| crystal | symmetry | method | E_f [eV/atom] |
|---|---|---|---|
| B4Cr5 | Immm | r2SCAN | -0.33 |